Calculated properties

HSE06-D3(BJ)//r2SCAN+rVV10 gives the reaction O-SiH2Me* + NH3 → O-SiHMe(NH2)* + H2 (co-reactant's ligand exchange; following O-H* + SiH3Me → O-SiH2Me* + H2; the grafted Si is bonded to one O of the surface) on α-cristobalite SiO2(101) with 4.9 single silanols per nm² (1.63 nm² cell) a calculated band gap of the thin slab before the reaction step (surface states included) of 7.32 eV, a vacuum-referenced highest occupied level of the unreacted slab of -8.61 eV, an E_LUMO of the slab vs. vacuum (before the step) of -1.29 eV, a calculated E_gap (thin slab, incl. surface states, TS) of 5.67 eV, a calculated thin-slab band gap including surface states after the reaction and removal of any gaseous product of 6.84 eV and an E_HOMO (slab, vs. vacuum, after reaction, any gas product removed) of -7.83 eV.